DFT results

C2H10AlB5N2O10 in Pc was studied in r²SCAN+rVV10, where its Vzz at the Al nucleus equals 1.69 ×10²¹ V/m², its Al quadrupolar asymmetry parameter ηQ equals 0.17, its magnitude of e²qQ/h at the Al site equals 5.98 MHz and its highest NQR transition frequency for Al equals 1.78 MHz.
RaCeMn2O5 in #123 was studied in r²SCAN+U, where its Vzz at the Ra nucleus equals 23.3 ×10²¹ V/m², its Ra quadrupolar asymmetry parameter ηQ equals 0.03, its Vzz at the Mn nucleus equals 1.35 ×10²¹ V/m², its Mn quadrupolar asymmetry parameter ηQ equals 0.20, its magnitude of e²qQ/h at the Mn site equals 10.8 MHz and its highest NQR transition frequency for Mn equals 3.21 MHz.
Ba2Rh2Cu in Immm was studied in r2SCAN, where its Vzz at the Ba nucleus equals -7.90 ×10²¹ V/m², its Ba quadrupolar asymmetry parameter ηQ equals 0.44, its magnitude of e²qQ/h at the Ba site equals 45.1 MHz, its highest NQR transition frequency for Ba equals 23.2 MHz, its Vzz at the Rh nucleus equals -5.46 ×10²¹ V/m² and its Rh quadrupolar asymmetry parameter ηQ equals 0.18.
Li2BaGeTeS3 in #8 was studied in r²SCAN+rVV10, where its Vzz at the Li nucleus equals 0.145 ×10²¹ V/m², its Li quadrupolar asymmetry parameter ηQ equals 0.21, its magnitude of e²qQ/h at the Li site equals 0.140 MHz, its highest NQR transition frequency for Li equals 0.070 MHz, its Vzz at the Ba nucleus equals -2.28 ×10²¹ V/m² and its Ba quadrupolar asymmetry parameter ηQ equals 0.92.
Within r²SCAN+rVV10, C9H9NO3S in #2 is found to have a Vzz at the N nucleus of -11.2 ×10²¹ V/m², a N quadrupolar asymmetry parameter ηQ of 0.11, a magnitude of e²qQ/h at the N site of 5.51 MHz, a highest NQR transition frequency for N of 4.28 MHz, a Vzz at the S nucleus of 5.23 ×10²¹ V/m² and a S quadrupolar asymmetry parameter ηQ of 0.35.
Within r2SCAN, BaRhSn in #14 is found to have a Vzz at the Ba nucleus of 4.30 ×10²¹ V/m², a Ba quadrupolar asymmetry parameter ηQ of 0.99, a magnitude of e²qQ/h at the Ba site of 24.5 MHz, a highest NQR transition frequency for Ba of 14.2 MHz, a Vzz at the Rh nucleus of 8.01 ×10²¹ V/m² and a Rh quadrupolar asymmetry parameter ηQ of 0.67.
Ba2TeI2 in #164 was studied in r²SCAN+rVV10, where its Vzz at the Ba nucleus equals 2.46 ×10²¹ V/m², its Ba quadrupolar asymmetry parameter ηQ equals 0.00, its magnitude of e²qQ/h at the Ba site equals 14.0 MHz, its highest NQR transition frequency for Ba equals 7.02 MHz, its Vzz at the Te nucleus equals -2.62 ×10²¹ V/m² and its Te quadrupolar asymmetry parameter ηQ equals 0.00.
Na2PbInBr5 in Cmc21 was studied in r²SCAN+rVV10, where its Vzz at the Pb nucleus equals -6.02 ×10²¹ V/m², its Pb quadrupolar asymmetry parameter ηQ equals 0.33, its Vzz at the In nucleus equals 4.49 ×10²¹ V/m², its In quadrupolar asymmetry parameter ηQ equals 0.73, its magnitude of e²qQ/h at the In site equals 83.7 MHz and its highest NQR transition frequency for In equals 13.3 MHz.
BNH2Br2 in Cmc21 was studied in r²SCAN+rVV10, where its Vzz at the B nucleus equals -0.51 ×10²¹ V/m², its B quadrupolar asymmetry parameter ηQ equals 0.78, its magnitude of e²qQ/h at the B site equals 0.503 MHz, its highest NQR transition frequency for B equals 0.276 MHz, its Vzz at the N nucleus equals 1.10 ×10²¹ V/m² and its N quadrupolar asymmetry parameter ηQ equals 0.93.
La3Pd3Ga in C2/m was studied in r2SCAN, where its Vzz at the Ga nucleus equals 4.62 ×10²¹ V/m², its Ga quadrupolar asymmetry parameter ηQ equals 0.16, its magnitude of e²qQ/h at the Ga site equals 19.1 MHz and its highest NQR transition frequency for Ga equals 9.58 MHz.
Within r2SCAN, BaAlPaO5 in #15 is found to have a Vzz at the Ba nucleus of 21.0 ×10²¹ V/m², a Ba quadrupolar asymmetry parameter ηQ of 0.61, a magnitude of e²qQ/h at the Ba site of 120 MHz, a highest NQR transition frequency for Ba of 63.6 MHz, a Vzz at the Al nucleus of -0.71 ×10²¹ V/m² and an Al quadrupolar asymmetry parameter ηQ of 0.85.
Within r2SCAN, CaSn2F11 in #72 is found to have a Vzz at the Ca nucleus of 0.43 ×10²¹ V/m², a Ca quadrupolar asymmetry parameter ηQ of 0.47, a magnitude of e²qQ/h at the Ca site of 0.427 MHz, a highest NQR transition frequency for Ca of 0.089 MHz, a Vzz at the Sn nucleus of 18.8 ×10²¹ V/m² and a Sn quadrupolar asymmetry parameter ηQ of 0.16.
LaCu2ZnGa in #119 was studied in r2SCAN, where its Vzz at the Ga nucleus equals -3.62 ×10²¹ V/m², its Ga quadrupolar asymmetry parameter ηQ equals 0.00, its magnitude of e²qQ/h at the Ga site equals 15.0 MHz and its highest NQR transition frequency for Ga equals 7.49 MHz.
Mg2Co5AlB2 in #127 was studied in r2SCAN, where its Vzz at the Mg nucleus equals -0.44 ×10²¹ V/m², its Mg quadrupolar asymmetry parameter ηQ equals 0.13, its magnitude of e²qQ/h at the Mg site equals 2.10 MHz, its highest NQR transition frequency for Mg equals 0.627 MHz, its Vzz at the Al nucleus equals 0.53 ×10²¹ V/m² and its Al quadrupolar asymmetry parameter ηQ equals 0.00.
Within r²SCAN+U, Cs2PbCuF6 in I4/mmm is found to have a Vzz at the Cu nucleus of -24.3 ×10²¹ V/m², a Cu quadrupolar asymmetry parameter ηQ of 0.00, a magnitude of e²qQ/h at the Cu site of 129 MHz and a highest NQR transition frequency for Cu of 64.6 MHz.
Within r2SCAN, Sr3PbF8 in I4/mmm is found to have a Vzz at the Pb nucleus of 0.058 ×10²¹ V/m², a Pb quadrupolar asymmetry parameter ηQ of 0.00, a Vzz at the F nucleus of 1.22 ×10²¹ V/m² and a F quadrupolar asymmetry parameter ηQ of 0.04.
Within r2SCAN, Sr2CuNSe in #123 is found to have a Vzz at the Se nucleus of -8.39 ×10²¹ V/m² and a Se quadrupolar asymmetry parameter ηQ of 0.00.
Within r²SCAN+rVV10, CsLi2AcBi2 in P-3m1 is found to have a Vzz at the Cs nucleus of -8.47 ×10²¹ V/m², a Cs quadrupolar asymmetry parameter ηQ of 0.00, a magnitude of e²qQ/h at the Cs site of 0.703 MHz, a highest NQR transition frequency for Cs of 0.151 MHz, a Vzz at the Li nucleus of 0.22 ×10²¹ V/m² and a Li quadrupolar asymmetry parameter ηQ of 0.00.
C7H4FeN2O6 in #33 was studied in r²SCAN+rVV10, where its Vzz at the Fe nucleus equals 13.6 ×10²¹ V/m² and its Fe quadrupolar asymmetry parameter ηQ equals 0.49.
Ba2Zn4InGe3 in #115 was studied in r2SCAN, where its Vzz at the Ba nucleus equals 4.72 ×10²¹ V/m², its Ba quadrupolar asymmetry parameter ηQ equals 0.58, its magnitude of e²qQ/h at the Ba site equals 26.9 MHz, its highest NQR transition frequency for Ba equals 14.2 MHz, its Vzz at the In nucleus equals -17.7 ×10²¹ V/m² and its In quadrupolar asymmetry parameter ηQ equals 0.00.
Within r²SCAN+rVV10, RbBi2Br7 in P-1 is found to have a Vzz at the Rb nucleus of 0.73 ×10²¹ V/m², a Rb quadrupolar asymmetry parameter ηQ of 0.77, a magnitude of e²qQ/h at the Rb site of 2.37 MHz and a highest NQR transition frequency for Rb of 1.30 MHz.
Within r2SCAN, HoNiB4 in I4/mmm is found to have a Vzz at the Ni nucleus of -3.45 ×10²¹ V/m², a Ni quadrupolar asymmetry parameter ηQ of 0.76, a magnitude of e²qQ/h at the Ni site of 13.5 MHz and a highest NQR transition frequency for Ni of 7.39 MHz.
Within r²SCAN+U+rVV10, Rb3Ag2NiBr9 in #164 is found to have a Vzz at the Ag nucleus of -0.26 ×10²¹ V/m², an Ag quadrupolar asymmetry parameter ηQ of 0.00, a Vzz at the Ni nucleus of -0.10 ×10²¹ V/m², a Ni quadrupolar asymmetry parameter ηQ of 0.00, a magnitude of e²qQ/h at the Ni site of 0.385 MHz and a highest NQR transition frequency for Ni of 0.193 MHz.
Ru6Ga5Sb in Immm was studied in r2SCAN, where its Vzz at the Sb nucleus equals 1.06 ×10²¹ V/m², its Sb quadrupolar asymmetry parameter ηQ equals 0.57, its magnitude of e²qQ/h at the Sb site equals 13.9 MHz and its highest NQR transition frequency for Sb equals 3.95 MHz.